Calculated properties

At the GAM level, a neutral Pd monovacancy (VPd) in tetragonal In2Pd (#140) (24-atom cell, Pd-rich growth conditions) (remark: doubtful: it includes the strain energy of another functional's geometry) shows a formation energy E_f of 1.71 eV.
At the HSE06 level, a neutral Mo vacancy in MoSi3C4 (Pmm2) (32-atom cell) shows a density of states within about 0.4 eV of the Fermi energy of 0.172 states/eV per atom.
According to BEEF-vdW, monoclinic ordered BeZnTe1.5S0.5 (#8) has a calculated energy gap of 1.35 eV.
According to r²SCAN+D4, orthorhombic LaSO (#64) (remark: doubtful: it includes the strain energy of another functional's geometry) has a ΔE_f of -3.02 eV atom⁻¹.
According to PBEsol+D3(BJ), the monoclinic RbCsHOCl (010) surface (#8) (film 12.9 angstroms in thickness) (remark: doubtful: it includes the strain energy of another functional's geometry) has a surface energy γ of 0.44 J m-2.
According to r²SCAN+SOC, tetragonal Zn2ZrMg (#123) has a density of states within about 0.2 eV of the Fermi energy of 0.481 states/eV per atom and a mean Fermi velocity ⟨v_F⟩ of 5.455 10⁵ m/s.
According to PBEsol, BZrN2Cl (I-4m2) has a calculated max. energy gap near E_F of 2.568 eV and a calculated highest occupied to lowest unoccupied eigenvalue gap of 2.568 eV.
At the HSE06 level, a neutral Te vacancy (site 2 of 5) in Mg4CdTe5 (R3m) (30-atom cell, from the pure elements) shows a formation energy E_f of 4.03 eV.
According to r²SCAN, the orthorhombic PdCrAs (001) surface (#62) (film 15.1 angstroms in thickness) has a net magnetization of 1.08 μB per atom.
According to PET-OMAD-S (machine-learned potential), Hf substituting for V in tetragonal scheelite BiVO4 (I41/a) (1 in 4) has a substitution energy E_sub of -0.89 eV.
According to HSE06, Ca3MgAg2 (P4/mmm) has a density of states within about 0.4 eV of the Fermi energy of 0.620 states/eV per atom.
According to HSE06, a slab model of the (11-20) surface of TaLaSi3 (ca. 9 Å thick, in the ordered crystal's own setting, outermost Si sites occupied by Sn) has a calculated energy gap of 0.00 eV.